DFT results

Q: What does r2SCAN give for orthorhombic PtCa2Si3 (Fmmm, No. 69)?
A: The mean formation energy of a set of vacancies is 2.01 eV.